compound  space group  case  theory  remark  result
Hf5YN6  C2/m, monoclinic  (10-1) slab  r2SCAN  -  γ_surf 1.56 J/m2
Pd3Bi  Pmma  (221) surface  r2SCAN  -  work function Φ 4.52 eV
Nb3Te  Pm-3n  (221) surface  r2SCAN+rVV10  -  work function Φ 3.77 eV
Ag16Cu8TcP7Se32  P1  -  r2SCAN  -  ρ 5.74 g cm⁻³; energy above the convex hull of competing phases 30 meV/atom; E_coh per atom 3.11 eV per atom
Hf4BN2  R-3m, rhombohedral  -  r2SCAN  -  ρ 12.79 g cm⁻³; energy above the convex hull of competing phases 72 meV/atom; E_coh per atom 7.26 eV per atom; D(EF) 0.36 per eV per atom
Ni16MnSn15O48  R3  -  r2SCAN+U  -  heat of formation -1.62 eV per atom
CoNdB5O10  P21/c, monoclinic  -  r2SCAN+U  4f moments left out; the magnetic order is undecided  net magnetization 0.18 μB/atom
SrGd2O4  Pnma  (001) surface  r2SCAN  -  adsorption energy for CO bound to a cationic metal or metalloid centre -0.40 eV
brannerite-type MgV2O6  C2/m  (111) surface  r2SCAN  -  γ_surf 0.74 J/m2
In2Zn3Te6  C2, monoclinic  -  HSE06  -  computed bandgap 1.61 eV
NbTaTi  Fmm2, orthorhombic  -  r2SCAN  -  maximum atomic magnetic moment μ_max 0.58 μ_B; μ_0M_s 0.00 T; magnitude of the spin polarization at the Fermi level 0.00 %; ferromagnetic stabilization energy relative to the lowest competing magnetic order -6 meV per magnetic atom
La3AlTe6  Cmc21  -  r2SCAN+rVV10  -  net magnetization 0.00 μB/atom
TiZr2N  Immm, orthorhombic  interstitial F atom  r2SCAN  -  binding energy Eb of one inserted F atom 3.77 eV; relaxation volume of one F interstitial 3.0 Å³; change in total cell magnetisation on addition of one fluorine atom 0.00 μ_B
CuPdMg3  Cmcm, orthorhombic  -  PBEsol  -  shear modulus 32 GPa; tensile modulus 83 GPa
CdGa4P4S  R3m  -  r2SCAN  -  net magnetization 0.00 μB/atom
Pt5Cr  Cmmm, orthorhombic  -  r2SCAN  -  computed bandgap 0.00 eV
Wadsley–Roth VNb9O25  -  neutral O vacancy, in the oxygen-rich limit  r2SCAN  -  formation energy 3.38 eV
DyTlS2  R-3m, rhombohedral  -  the Wannier-Mott model (on r2SCAN's masses and permittivity)  by the Wannier-Mott model; 4f levels left out  computed exciton binding energy included in the optical gap 0.08 eV
Sb4BO16P3  Cm, monoclinic  -  vdW-DF-cx  -  net magnetization 0.00 μB/atom
ScLaSrO4  Cmc21, orthorhombic  (100) slab  r2SCAN  -  ionization potential (IP) 5.58 eV
Hf3Sc2N4  P-3m1, trigonal  -  r2SCAN  -  ρ 9.85 g cm⁻³; energy above the convex hull of competing phases 11 meV/atom; E_coh per atom 7.06 eV per atom; D(EF) 0.34 per eV per atom
ordered Sr0.5Ca0.5Sn  Pmma, orthorhombic  -  r2SCAN  -  computed bandgap 0.00 eV
CuGePTe  R3m, rhombohedral  -  r2SCAN+rVV10  -  ρ 5.37 g cm⁻³; energy above the convex hull of competing phases 106 meV/atom; E_coh per atom 3.58 eV per atom; D(EF) 0.29 per eV per atom
Ba2ZnP2O8  P21/c, monoclinic  -  r2SCAN  -  computed bandgap 5.17 eV